* high quartz (SiO2): LAK (remark: doubtful: it includes the strain energy of another functional's geometry) energy relative to the P1 phase -59.62 meV per atom